Calculated properties

* Mg3HgS2Te2 (P3m1): DFT-r2SCAN mean electron effective mass 0.17 electron masses
* Lu2WO6 (I-42m): DFT-PBEsol mean electron effective mass 2.31 electron masses
* Na2PtI2Br4 (P-1): rVV10 (remark: doubtful) mean electron effective mass 1.36 electron masses
* BClBrI (P21/m): rVV10 mean electron effective mass 1.77 electron masses
* Mg2CdSe2Te (Cmc21): DFT-r2SCAN mean electron effective mass 0.19 electron masses
* CsYSe2 (R3m): DFT-PBEsol mean electron effective mass 0.50 electron masses
* YAgTe2 (P212121): vdW-DF2 mean electron effective mass 0.96 electron masses
* ordered GaP0.2Sb0.8 (I-4): DFT (LDA) mean electron effective mass 0.03 electron masses
* BaSrAuSb (F-43m): DFT-PBEsol mean electron effective mass 0.14 electron masses
* NaLi3Cl3Br (Pm-3m): DFT-r2SCAN mean electron effective mass 0.42 electron masses
* Sr2ZnPbS4 (P2/m): DFT-r2SCAN mean electron effective mass 0.37 electron masses
* BaCd2O3 (P-3m1): DFT-PBEsol mean electron effective mass 0.23 electron masses
* LiCa2SbO (P4/mmm): DFT (LDA) (remark: doubtful: the gap is so narrow that the bands may be inverted) mean electron effective mass 0.10 electron masses
* ordered Mg0.5Zn0.5Se (R3m): DFT-PBEsol mean electron effective mass 0.12 electron masses
* TiGeO4 (I-4m2), (001)-plane biaxial strain: +2.4%: DFT-PBEsol (remark: doubtful) mean electron effective mass 1.02 electron masses
* ordered Sc0.5In0.5N (P4/nmm): LMBJ mean electron effective mass 0.47 electron masses
* PbLaS2F (P4/nmm): DFT-r2SCAN mean electron effective mass 0.49 electron masses
* HfAuAl (F-43m): DFT (LDA) mean electron effective mass 0.32 electron masses
* HfZr2S3Se3 (P3m1): vdW-DF3-opt2 mean electron effective mass 0.53 electron masses
* ScZn2SbSO5 (P1): SCAN+rVV10 mean electron effective mass 0.31 electron masses
* ordered Rb2NaP0.5As0.5 (P-6m2): r2SCAN+SOC mean electron effective mass 0.15 electron masses
* ScPtP (F-43m): WC (remark: doubtful: the gap is so narrow that the bands may be inverted) mean electron effective mass 0.05 electron masses
* RbSbCl3F (P1): DFT-HSE06 mean electron effective mass 1.26 electron masses
* KBrCl2 (R-3m): vdW-DF-cx mean electron effective mass 1.24 electron masses